Computed values

| Formula | System | Method | Remark | out-of-plane polar offset Δz(cation–anion) at cation plane 1 [Å] | out-of-plane polar offset Δz(cation–anion) at cation plane 2 [Å] | out-of-plane polar offset Δz(cation–anion) at cation plane 3 [Å] | out-of-plane polar offset Δz(cation–anion) at cation plane 4 [Å] | out-of-plane polar offset Δz(cation–anion) at cation plane 5 [Å] | out-of-plane polar offset Δz(cation–anion) at cation plane 6 [Å] |
|---|---|---|---|---|---|---|---|---|---|
| a shorted capacitor of wurtzite Al0.67Sc0.33N (0001) on Mo(110) and under Al(111) | 8 cation planes thick, ordered alloy with zigzag chains of the rarer cation, bcc Mo and fcc Al strained to fit the film, abrupt single-domain model, polarized toward the top interface, planes counted from the interface that the polarization points away from | r2SCAN+rVV10 | not checked against measurements | 0.53 | 0.50 | 0.51 | 0.51 | 0.51 | 0.50 |